DFT results

* bare Cu(111) slab, reaction [C2H3O2]* + HfCp2Me2 → Me* + [C2H3O2]Hf(C5H5)2Me* (HfCp2Me2 = bis(cyclopentadienyl)dimethylhafnium) at a full inhibitor layer of acetic acid (bound by AcOH → C2H3O2* + ½ H2; 6.7 per nm²), less one molecule per cell,, A = 1.48 nm², P = 10 Pa: transition-state theory on rev-vdW-DF2//r2SCAN+rVV10 (remark: not checked against measurements; from a constrained structure, not a true saddle; the product can fall back, so it assumes a further step that takes 1 s; with estimated vibrations) log10 of the net turnover frequency in s⁻¹ at 150 °C, neglecting competing reactions -6.2, log10 of the net turnover frequency in s⁻¹ at 250 °C, neglecting competing reactions -5.4, log10 of the net turnover frequency in s⁻¹ at 350 °C, neglecting competing reactions -5.4
* SiO$_{2}$(101) (α-cristobalite, NH$_{2}$ coverage 4.9 nm⁻²), reaction N-H* + RuCp2 → N-Ru(C5H5)* + CpH (RuCp2 = bis(cyclopentadienyl)ruthenium), 1.63 nm² of surface per supercell: r2SCAN+rVV10 (remark: the slab has a lower form; the surface is metastable, as it has a lower form) d$_{TS}$(H–C) of the bond formed in the reaction 1.31 Å, d$_{TS}$(Ru–N) of the bond formed in the reaction 2.15 Å, N–H separation at the saddle point for the bond that breaks 1.40 Å, smallest of the 5 scissile ruthenium–carbon bond distances at the transition state 2.16 Å, longest of the 5 scissile Ru–C bond lengths in the TS geometry 2.93 Å, lower limit on the imaginary-mode wavenumber at the TS 1099 1/cm